Calculations on a C atom (bonded to 2 H, and to O and 2 Hf of the surface) of intact adsorbed CH2 on OH-terminated amorphous HfO₂ (6.7 OH nm⁻²) (surface coverage 0.84 nm⁻²) with r²SCAN ΔSCF on r²SCAN+rVV10 geometries (remark: its lab check passed, but had no case like this; one small patch, and a learned potential made the glass; at best metastable, as a reacted form is lower; a bond of the surface opens) yield a C 1s BE (vs. E_vac of the adsorbate-free surface, one-point calibration to experiment) of 288.90 eV.
Calculations on an Ag interstitial defect (Agᵢ) in sapphire (Al₂O₃) (total magnetic moment 1 μB for q = 0 and 0 μB for q = -1, metastable configuration at q = 0) with HISS (remark: one charge is never the lowest (negative U); such barriers missed their lab check, and real ones can be far lower) yield a classical electron trapping barrier from configuration-coordinate potential energy curves, defect charge 0 before capture of 0.05 eV and a Marcus barrier for electron capture in charge state 0 of 0.02 eV.
With r²SCAN on r²SCAN+rVV10 geometries, we obtain for a surface P atom (bonded to 3 In, and to O of the adsorbate; 0.1 Å below the adsorbate-free surface's top heavy atom) beside adsorbed atomic O on clean (110) surface of InP (surface coverage 0.68 nm⁻²) a ground-state QTAIM charge of P of 0.59 e and a final-state Bader charge of P, including the core-hole charge of 0.36 e.
Calculations on a vacuum-separated ZrO₂ (001) slab containing 6 cation planes and constructed from the non-centrosymmetric orthorhombic structure (space group Pca2_1) (P ∥ c, 1×2 lateral cell, 2 OH⁻ on the positive end and 2 H⁺ on the negative end, 1 Zr replaced by Ta and 1 O replaced by N per 53 Å² cell, dopants in the central layers) with r²SCAN+rVV10 (remark: not checked against measurements) yield an average effective coordination number (ECN) of tantalum atoms of 5.9, an average bond length around tantalum of 2.035 Å, an average Bader charge of Ta of 2.88 e, an average cation coordination of N of 4, an average bond length around nitrogen of 2.160 Å and an average Bader charge of N of -1.61 e.
With r²SCAN with half a core hole, we obtain for an O atom (neighbours Ga at 1.83 Å (which has 4 O), Ga at 1.84 Å (5 O), Ga at 2.02 Å (5 O)) in indium gallium oxide (amorphous, 1 In per 5 Ga) (quenched sample no. 4, free of defects, convolved with a 1 eV broadening function, energies calibrated on the observed peak of ZnO) (remark: not checked against measurements; a learned potential made the glass) an O K-edge σ_abs at peak 1 of 3 of 0.92 Mb, an O K-edge XAS intensity at the top of peak 2 of 3 (as a cross section) of 1.20 Mb and an oxygen K-edge X-ray absorption cross section at peak 3 of 3 of 0.51 Mb.
Calculations on Mn substituting for Cu at the Σ5 (310)[001] symmetric tilt grain boundary in θ-CuAl2 (1.1 solute atoms per nm²) with PBEsol (remark: not checked against measurements; may include another fault beside the boundary; the solute's site lies off the boundary plane) yield a segregation energy at the most favorable site relative to the corresponding bulk CuAl₂ site, negative if segregating of 0.02 eV.
With PBEsol on r²SCAN geometries, we obtain for He_i at the (0001) single Shockley SF (4,2) in SiC in P6₃mc, hexagonal (6H stacking, Zhdanov indices ordered towards the Si face, total charge 0 e) (remark: not checked against measurements) a segregation energy E_fault − E_bulk for the lowest site near the fault's middle of 0.000 eV.
With HSE06, we obtain for Sn on Ga's site next to a vacancy of Ga in zinc-blende GaAs in F-43m (charge -1, spin 1/2, about C1 symmetry, nucleus: Ga with 4 As at 2.45 to 2.48 Å, 2.45 Å from the atom with the most spin) (remark: probably depends on the cell's size; sensitive to the k-mesh) an atomic spin population (Voronoi partitioning) of 0.012 electrons, an integrated s spin density inside the atomic PAW sphere of -0.003 electrons, a Np↑ − Np↓ in the atom's PAW sphere of 0.002 electrons and a d-projected spin magnetization within the atom's PAW sphere of 0.007 electrons.
With harmonic transition-state theory on rev-vdW-DF2, we obtain for Ir(100): cyclo[C(CHO)CHCHCHCH]* → cyclo[C(CO)CHCHCHCH]* + H* (remark: this method missed its lab check on barriers) a decadic logarithm of the forward rate coefficient in s⁻¹ at 200 °C of 7.3, a decadic logarithm of the forward rate coefficient in s⁻¹ at 300 °C of 8.3, a decadic logarithm of the forward rate coefficient in s⁻¹ at 400 °C of 9.0 and a log10 kb (s⁻¹ per site, unit coverages) at 300 °C of 5.1.
Calculations on RuF₅* → RuF₄* + F* over Al-terminated RuAl(100) in the presence of 4.7 C₂H₅ per nm² (1.07 nm² surface supercell) with harmonic transition-state theory on rev-vdW-DF2 (remark: this method missed its lab check on clean surfaces' barriers; the layer rearranges into a higher form than its reference, and a lower one may exist; it may split as it lands; may be too fast, as any rise to the separated fragments isn't counted) yield a decadic logarithm of the forward rate coefficient in s⁻¹ at 200 °C of 4.6, a decadic logarithm of the forward rate coefficient in s⁻¹ at 300 °C of 6.1 and a decadic logarithm of the forward rate coefficient in s⁻¹ at 400 °C of 7.2.
With r²SCAN+rVV10//rev-vdW-DF2, we obtain for the reaction Ru(PhEt)(chd)* + O* → Ru(cyclo[CH2CHCHCHCHCH])(PhEt)* + OH* on Ru(10-15) precovered with 5.9 O per nm² (1.69 nm² cell, PhEt: ethylbenzene, chd: 1,3-cyclohexadiene) (remark: the same calculation in rev-vdW-DF2 missed its lab check on clean surfaces' barriers; the barrier may be far too high, as the path may not begin at the reactant's lowest pose; the layer rearranges into a higher form than its reference, and a lower one may exist; the search may have missed a lower arrangement of the layer; a lower path, on which other bonds change too, may exist; the clean surface was searched harder than the layer; only an estimate, as no saddle converged; the clean surface's cell may differ in width) a transition-state energy relative to that on the clean surface, both referenced to the gas phase of 3.24 eV.
Calculations on the aqueous oxidation of the Si-C bond in Si(OH)F₂-CH₂SiH₃, a cluster model of SiC or SiCO, by the HO₂⁻ anion (3 additional explicit water molecules, 1 M etchant, stepwise oxidation) with r²SCAN-D4/SMD//B3LYP-D4 (remark: this method missed its lab check; the change with temperature is unreliable; B3LYP-D4 and ωB97M-V disagree, so the saddle may be misplaced) yield a per-bond log10 TST rate (rate in s⁻¹) for 1 M etchant at T = 80 °C of 4.6.
Calculations on an isolated slab with 6 metal-atom layers built from bulk P21/c HfO₂ in the (001) orientation (2×1 cell with bare faces: 2 Sc substituted for Hf, 1 V_O, 53 Å² cell, dopant layer = 2nd cation layer from the surface) with PBEsol on r²SCAN+rVV10 geometries (remark: the same calculation in r2SCAN+rVV10 missed its lab check) yield a scandium segregation energy relative to the mid-slab position, negative values favorable of -0.114 eV per Sc.
Calculations on O at a vacancy of Cu near Cu on Al's site in Cu₃Al intermetallic in Pmmn, orthorhombic (with b the longer of the a and b axes) with LAK + defect scattering theory (remark: not checked against measurements) yield an average residual resistivity per at.% over crystal directions, dilute limit of 16.0 μΩ cm per at.%.
Calculations on a Ga atom (bonded to 5 O at 1.89 to 2.05 Å) in indium gallium oxide (amorphous, 1 In per 2 Ga) (quenched sample no. 7, free of defects) with r²SCAN (remark: such values missed their lab check; a learned potential made the glass) yield a ⁷¹Ga quadrupolar coupling constant C_Q of 11.3 MHz and a η (EFG) of 0.73.
With collision-limit rate theory on r²SCAN-D4//ωB97X-D3(BJ), we obtain for the gas-phase formation of Sc(OH)₂Br and HBr from Sc(OH)Br₂ and H₂O by protonolysis (remark: the same calculation in ωB97M-V missed its lab check on rates; no saddle was found, and the real rate may be far lower; the pair may be trapped as a complex) a decadic logarithm of an upper limit on the reaction rate constant in cm³ per molecule per second at 100 °C in the high-pressure limit of -14.6, a decadic logarithm of an upper limit on the reaction rate constant in cm³ per molecule per second at 200 °C in the high-pressure limit of -13.4, a decadic logarithm of an upper limit on the reaction rate constant in cm³ per molecule per second at 300 °C in the high-pressure limit of -12.6 and a decadic logarithm of an upper limit on the reaction rate constant in cm³ per molecule per second at 400 °C in the high-pressure limit of -12.0.
With PBEsol ΔSCF on r²SCAN+rVV10 geometries, we obtain for a W atom (in F3W; bonded to 3 F, and to 2 W of the surface) of the adsorbed product of the step WF4* → WF3* + F* (earlier: WF6 dissociates at its bond to F, then the fragment gives F to the face) on clean W(110) surface (surface coverage 0.88 nm⁻²) (remark: its lab check passed, but had no case like this; the product may have lower forms; less sure for a transition metal in a compound) a W 4f7/2 core-level binding energy (CLBE, Fermi-level reference, aligned to one measured peak) of 31.92 eV and a W 4f7/2 binding energy shift relative to the substrate peak of 0.53 eV.
With HSE06, we obtain for near-interface N_Si in the Si₃N₄/Si(001) system (4.3 Å from interface 1 on the Si side) (remark: one site in one model; shallow levels aren't counted) a stable charge state at the Si VBM of 1 e and an equilibrium defect charge for the Fermi level at EC of Si of -1 e.
Calculations on a B–Ti defect pair (B_Si–Ti_Hf) in zircon-type HfSiO₄ (global-minimum configuration found for each charge state) with HSE06 (remark: the pair may not be bound; not checked against measurements) yield a charge-state -3 relaxation volume, Fermi level pinned to the valence band edge of 1.9 Å3 and a charge-state -3 relaxation volume, Fermi level pinned to the conduction band edge of -9.9 Å3.
Calculations on the reaction Bi (adatom) + Si (top layer) → Bi (top layer) + Si (adatom) (an adatom's exchange into the top layer) on clean Si0.75Ge0.25(001)-2×1, strained to the lattice of Si (−1.0%) (2.36 nm² cell) with transition-state theory on RPBE//r²SCAN+rVV10 (remark: not checked against measurements; one random arrangement of the alloy) yield a log10 of the rate constant in s⁻¹ at 400 °C of 3.7, a log10 of the rate constant in s⁻¹ at 600 °C of 5.9, a log10 of the rate constant in s⁻¹ at 800 °C of 7.2 and a log10 of the rate constant in s⁻¹ at 1000 °C of 8.2.
With LAK on r²SCAN geometries, we obtain for InSb (F-43m) with Zn on 3.12% of the In sites (4.5×10²⁰ cm⁻³) (periodic array of neutral dopants, at the undoped r2SCAN+rVV10 lattice, no spin-orbit coupling) (remark: not checked against measurements) a number of free holes contributed by each dopant atom of 1.
Calculations on a Si dangling bond (backed by two Si and one O) near the interface of HfO2 on Si(001) (0.4 Å into the Si from interface 1, the upper (001) face of Si against HfO2, total charge 0, reaction: Si-H + H2O → Si-OH + H2) with RPBE (remark: one path at one site in one model; more than one step, with one saddle converged; the reactants have a lower arrangement; the start differs between HSE06 and r2SCAN; not checked against measurements) yield a forward barrier height of 1.14 eV.
With ωB97M-V/SMD//B3LYP-D4 with no outer waters, we obtain for the equilibrium [AsO₂(C₂H₃O₂)(OH)]⁻ + C₂H₄O₂ ⇌ [AsO(C₂H₃O₂)₂(OH)₂]⁻ in aqueous solution (ligand, in any protonation state: acetate) (remark: not checked against measurements, and ωB97M-V/SMD's mean absolute error on binding constants is 9.3 log units) a log_10 K (25 °C) of -4.0 and a standard-state reaction Gibbs free energy (25 °C) of 22.9 kJ mol⁻¹.
Calculations on an Al–vacancy defect pair (Al_Si–Va_O) in α-quartz SiO₂ in P3₂21, trigonal (total magnetic moment 0 μB for q = +1 and 1 μB for q = 0, metastable configuration at q = +1) with r²SCAN (remark: it has rearranged away from the named sites; one charge is never the lowest (negative U); this method missed its lab check) yield a donor level (+1/0) above Ev of 2.85 eV and a donor level (+1/0) below Ec of 3.76 eV.